Formula & Space group & Case & lab value & Method & Result \\
\hline
cubic aluminum antimonide & - & uniaxially strained by +3% along [110] & unstrained AlSb (F-43m): smallest direct gap = 2.22 eV (300 K, optical) & GW (G0W0 from PBE) & calculated min. direct gap 2.084 eV \\
MgAgAs-type PtLuSb & - & - & - & PET-OMat-S (machine-learned potential) & minimum optical phonon frequency ω_min at the Γ point (imaginary modes negative) 126.9 1/cm \\
3C-germanium carbide & - & - & - & r²SCAN & volume 12.1 Å³ per atom \\
rock-salt CsF & Fm-3m & -2% biaxial strain in the (001) plane & unstrained CsF (Fm-3m): density = 4.64 g/cm³ (single crystal) & r²SCAN & crystal density 4.780 g/cm³; mean NN distance 2.947 angstrom; shortest F–neighbor distance in the first coordination shell 2.947 angstrom; longest F bond length in the first coordination shell 3.039 angstrom; strain perpendicular to the (001) plane 1.048 % \\
wurtzite AlAs & P63mc & - & AlAs (F-43m): density = 3.7 g/cm³ & GGA-PBEsol & crystal density 3.695 g/cm³; mean NN distance 2.457 angstrom; cell parameter a 4.007 angstrom; lattice constant c 6.587 angstrom; avg. NN distance at the As site (4 neighbors) 2.459 angstrom \\
Nb & Im-3m & - & a = 3.301 Å (bcc, 298 K), density = 8.6 g/cm³ (fibre) & GGA-PBEsol & cell parameter a 3.271 angstrom; crystal density 8.820 g/cm³; mean NN distance 2.832 angstrom \\
stishovite (silica) & P4_2/mnm, no. 136 & - & formation enthalpy = -874.4 kJ/mol (stishovite, 298 K) & LDA & formation energy per atom -3.15 eV atom⁻¹ \\
HgMgSe2 & P-4m2, no. 115 & - & - & PET-MAD-S 1.6 (machine-learned potential) & G_VRH 15.56 GPa; Young's modulus (Voigt–Reuss–Hill average) 41.99 GPa; elastic tensor component C11 72.46 GPa; elastic tensor component C12 28.78 GPa; elastic tensor component C13 40.26 GPa; elastic tensor component C33 54.92 GPa \\